Computed values

At the r2SCAN+D3(BJ) level, a neutral Cd-on-Sn antisite in CdZn3Sn2O8 (space group R-3m) (28-atom cell, from the pure elements) shows a ΔE$_f$ of 4.37 eV.
According to hybrid DFT (HSE06), a neutral Pd monovacancy ($\mathrm{V_{Pd}}$) (14-fold site) in Al3 Pd4 Y1 (space group R$\bar{3}$m, #166) (32-atom host supercell, chemical potentials taken from the elemental phases) (remark: doubtful: it includes the strain energy of another functional's geometry) has a ΔE$_f$ of 2.27 eV.